Simulation summary

Nb on Ti's site in TiSi2 (space group Fddd) (with a the shortest axis and c the longest) was studied in DFT (r2SCAN) (remark: not checked against measurements), where its relative formation energy of Nb (most stable site = 0) under extreme Ti-rich conditions, at which a native defect forms at no energy cost equals 0.00 eV, its relative formation energy of Nb (most stable site = 0) under extreme Si-rich conditions, at which a native defect forms at no energy cost equals 0.00 eV and its ΔEf relative to the most stable Nb site (midpoint chemical potentials) equals 0.00 eV. Within RPBE, Nb on Sc's site in Al3Sc (space group Pm-3m) (remark: not checked against measurements) is found to have a relative formation energy of Nb (most stable site = 0) under extreme Al-rich conditions, at which a native defect forms at no energy cost of 0.00 eV, a relative formation energy of Nb (most stable site = 0) under extreme Sc-rich conditions, at which a native defect forms at no energy cost of 0.56 eV and a ΔEf relative to the most stable Nb site (midpoint chemical potentials) of 0.00 eV.